Calculated properties

Q: What does r2SCAN give for SrPd3As (space group P4mm)?
A: The atomic volume is 20 A^3/atom.